AgZrRuRh in #216 was studied in HSE06, where its bulk modulus equals 180 GPa.
Y6Ge3Se2S in #12 was studied in r²SCAN, where its lowest optical phonon at the zone centre (negative if imaginary) equals 105.3 cm⁻¹.
CaMgBiI in #166 was studied in PET-OMat-S+D3(BJ) (machine-learned potential), where its bulk modulus equals 23 GPa.
AgScO2 in #166 was studied in HSE06, where its density of states within about 0.2 eV of the Fermi level equals 0.408 states/eV per atom and its mean Fermi velocity equals 2.824 10⁵ m/s.
Within PBEsol, ordered Sr2Ir2Al0.5Ga0.5Si in #107 is found to have a volume of 23 Å³/atom.
Within SevenNet-0 (machine-learned potential), V6Pd2CuAu in #38 is found to have a lowest optical phonon at the zone centre (negative if imaginary) of 52.95 cm⁻¹.
Within WC, hexagonal LiZnSb in P63mc is found to have a formation energy of -0.4 eV/atom.
LaSi2Sb in P4/mmm was studied in PBEsol (remark: doubtful), where its density of states within about 0.4 eV of the Fermi level equals 0.560 states/eV per atom.